Calculated properties

| formula | space group | case | method | result |
|---|---|---|---|---|
| Ni2FeK3F9 | P63/mmc | - | PBE+U | largest single-site spin moment (m_max) 3.760 μ_B |
| Hf2PbBaO6 | P4/mmm | biaxially strained by -0.8% in the (001) plane | SevenNet-0 (machine-learned potential) | elastic strain energy 2.058 meV atom⁻¹; avg. in-plane stress (+ = tension) -2.878 GPa |
| In2GaAlP4 | R3m | at 2 GPa | DFT (r2SCAN) | average volume per atom 22.4 Å³/atom |
| Mn2LiS4 | Fd-3m | - | DFT (PBE) | unit-cell parameter a 9.854 Å; mass per unit volume 3.403 g/cm^3; avg. NN distance rNN 2.345 Å; minimum distance from S to its nearest neighbors 2.343 Å; longest S bond length in the first coordination shell 2.349 Å |
| GaAlIn4Se3S3 | Cm | biaxially strained by +2% in the (001) plane | DFT-LDA | computed Eg 0.87 eV |
| Al3PNSb | P3m1 | - | PET-OMat-S (machine-learned potential) | B0 72 GPa |
| K4BePAs | R3m | +3.38% shear strain between [1-100] and [0001] | GLLB-SC | CBM effective mass 0.36 m₀ |
| Zn2CdMgO4 | Pm | - | DFT (PBE) | CBM effective mass 0.17 m₀ |